bct Sn (space group I4/mmm) was studied in DFT-LDA, where its density of states within about 0.2 eV of the Fermi energy equals 0.530 states/eV per atom and its mean Fermi velocity ⟨vF⟩ equals 15.33 10⁵ m/s.

monoclinic CuBr2 (space group #12) was studied in r2SCAN+D3(BJ), where its density of states within about 0.2 eV of the Fermi energy equals 0.693 states/eV per atom and its mean Fermi velocity ⟨vF⟩ equals 3.373 10⁵ m/s.

rhombohedral Zr2Ti3N5 (space group #166) (under an applied pressure of 3 GPa) was studied in DFT (PBE), where its density of states within about 0.2 eV of the Fermi energy equals 0.388 states/eV per atom.

Within DFT (PBE), orthorhombic InSb (space group #59) (uniaxial [010] strain of -1%) is found to have a density of states within about 0.2 eV of the Fermi energy of 0.435 states/eV per atom, a mean Fermi velocity ⟨vF⟩ of 10.52 10⁵ m/s and an axial stress under uniaxial loading (tensile positive) of -0.891 GPa.

A 2D form of WReS4 was studied in r2SCAN meta-GGA, where its density of states within about 0.2 eV of the Fermi energy equals 0.507 states/eV per atom.

Within optB88-vdW, tetragonal ZnSbBiSe (space group #129) (under an applied pressure of 3 GPa) is found to have a density of states within about 0.2 eV of the Fermi energy of 0.314 states/eV per atom.

Within DFT (PBEsol), hexagonal Ta3GeS4O (space group #187) is found to have a density of states within about 0.2 eV of the Fermi energy of 0.373 states/eV per atom.

orthorhombic GeNb3C3Sn (space group #25) was studied in r2SCAN meta-GGA, where its density of states within about 0.2 eV of the Fermi energy equals 0.371 states/eV per atom.

Within PW91, CsCl-type CoSi (space group Pm-3m) is found to have a density of states within about 0.2 eV of the Fermi energy of 0.815 states/eV per atom, a spin polarization around the Fermi energy of -57.39 % and a maximum site-projected spin moment of 0.624 μB.

rhombohedral BaCaO2 (space group #166) was studied in AM05, where its density of states within about 0.2 eV of the Fermi energy equals 0.363 states/eV per atom and its mean Fermi velocity ⟨vF⟩ equals 1.668 10⁵ m/s.

hexagonal Cu2BiSb (space group #187) was studied in BLYP, where its density of states within about 0.2 eV of the Fermi energy equals 0.465 states/eV per atom and its mean Fermi velocity ⟨vF⟩ equals 7.305 10⁵ m/s.

trigonal RuIr2Co3 (space group #156) was studied in DFT (PBE), where its density of states within about 0.2 eV of the Fermi energy equals 1.069 states/eV per atom, its spin polarization around the Fermi energy equals -9.95 % and its maximum site-projected spin moment equals 1.728 μB.

hexagonal MgSiN2 (space group #187) was studied in DFT-LDA, where its density of states within about 0.2 eV of the Fermi energy equals 0.600 states/eV per atom and its mean Fermi velocity ⟨vF⟩ equals 2.126 10⁵ m/s.

Within DFT (PBE), cubic V (space group #229) (under an applied pressure of 10 GPa) is found to have a density of states within about 0.2 eV of the Fermi energy of 1.692 states/eV per atom and a mean Fermi velocity ⟨vF⟩ of 4.137 10⁵ m/s.

hexagonal PdNiGe (space group #194) was studied in DFT (PBEsol), where its density of states within about 0.2 eV of the Fermi energy equals 0.601 states/eV per atom.

tetragonal MoTiTe4 (space group #123) (+0.75% isotropic strain within the (001) plane) was studied in vdW-DF-cx, where its density of states within about 0.2 eV of the Fermi energy equals 1.144 states/eV per atom, its spin polarization around the Fermi energy equals 1.87 % and its maximum site-projected spin moment equals 1.247 μB.

Within MS2, δ-TaN (space group #225) (remark: doubtful) is found to have a density of states within about 0.2 eV of the Fermi energy of 0.375 states/eV per atom.

Within DFT (PBEsol), a 2D form of LiTa2S4 is found to have a density of states within about 0.2 eV of the Fermi energy of 0.350 states/eV per atom.

tetragonal Cu3S2 (space group #99) was studied in r2SCAN meta-GGA, where its density of states within about 0.2 eV of the Fermi energy equals 0.640 states/eV per atom.

Within DFT (PBEsol), cubic Ag2NiSn (space group #225) (same cell size and shape as Cu2NiSn) is found to have a density of states within about 0.2 eV of the Fermi energy of 0.358 states/eV per atom, a mean Fermi velocity ⟨vF⟩ of 8.993 10⁵ m/s and a maximum site-projected spin moment of 0.000 μB.

Within DFT (PBE), BiVO3 (space group P4mm) (on the lattice of BiNiO3) is found to have a density of states within about 0.2 eV of the Fermi energy of 0.704 states/eV per atom and a spin polarization around the Fermi energy of 91.71 %.

Within DFT-LDA, cubic Ba2ZrNbO6 (space group #225) is found to have a density of states within about 0.2 eV of the Fermi energy of 0.201 states/eV per atom.

bcc Fe (space group Im-3m) was studied in LDA (VWN), where its density of states within about 0.2 eV of the Fermi energy equals 1.003 states/eV per atom, its mean Fermi velocity ⟨vF⟩ equals 3.968 10⁵ m/s, its spin polarization around the Fermi energy equals 44.33 % and its maximum site-projected spin moment equals 2.158 μB. Experiment gives it an ordered moment of 2.22 μB (bcc, for Fe, polarised neutron diffraction).

tetragonal HfZr2Fe (space group #123) was studied in WC, where its density of states within about 0.2 eV of the Fermi energy equals 1.153 states/eV per atom and its mean Fermi velocity ⟨vF⟩ equals 3.149 10⁵ m/s.